compound  symmetry  functional  result
BrCl2Cs2IYb  #107  r2SCAN+rVV10  principal EFG component Vzz at the Yb site 2.55 ×10²¹ V/m²; ηQ(Yb) 0.00; principal EFG component Vzz at the I site 6.70 ×10²¹ V/m²; ηQ(I) 0.00; magnitude of CQ(I) 111 MHz; highest nuclear quadrupole resonance frequency of iodine 33.4 MHz
Ag3Br8CdK3  #166  r2SCAN+rVV10  principal EFG component Vzz at the Cd site 1.44 ×10²¹ V/m²; ηQ(Cd) 0.00
Rb6S17Sn5Zn4  #119  r2SCAN+rVV10  principal EFG component Vzz at the Zn site 1.58 ×10²¹ V/m²; ηQ(Zn) 0.43; magnitude of CQ(Zn) 4.65 MHz; highest nuclear quadrupole resonance frequency of zinc 1.35 MHz
Nb2Ta5W  #55  r2SCAN meta-GGA  principal EFG component Vzz at the Nb site -4.79 ×10²¹ V/m²; ηQ(Nb) 0.58; magnitude of CQ(Nb) 37.1 MHz; highest nuclear quadrupole resonance frequency of niobium 6.01 MHz; principal EFG component Vzz at the W site 4.13 ×10²¹ V/m²; ηQ(W) 0.34